First-principles data

InAl2Fe3Co6 [Immm, #71], uniaxial strain ε = -0.75% along [100]
functional: DFT-HSE06
total magnetic moment per atom: 1.39 μB/atom

Ti2Pd4Ni2B [I4/mmm]
functional: DFT (LDA)
total magnetic moment per atom: 0.23 μB/atom

In2Co2Pd3 [C2/m, #12], (100)-plane biaxial strain: +3%
functional: MVS
total magnetic moment per atom: 0.56 μB/atom

Fe4BaO7 [P63/m, #176]
functional: DFT-HSE06
remark: not the ground state
total magnetic moment per atom: 1.67 μB/atom

Al3Co6Y2B [P-6m2, #187], lattice fixed to that of Y2Ir6Al3B
functional: DFT-HSE06
total magnetic moment per atom: 0.74 μB/atom

plutonium tribromide, 2D sheet
functional: LDA+U+SOC
total magnetic moment per atom: 1.16 μB/atom

Ni2PtCo3 [P3m1, #156]
functional: DFT-HSE06
total magnetic moment per atom: 1.31 μB/atom

TiNb3CrN5 [Imm2]
functional: SCAN+rVV10
total magnetic moment per atom: 0.22 μB/atom

C10H2CuF12O4 [P-1, #2], at p = 1 GPa
functional: optB86b-vdW
total magnetic moment per atom: 0.03 μB/atom

Fe5Pd2Pt2 [C2/m, #12]
functional: DFT-PBEsol
total magnetic moment per atom: 1.69 μB/atom

Au3Ni5 [Cmmm, #65]
functional: HSE12s
remark: doubtful: the cell isn't fully relaxed
total magnetic moment per atom: 0.64 μB/atom

Rh5Fe3 [P4/mmm, #123]
functional: DFT (LDA)
total magnetic moment per atom: 0.76 μB/atom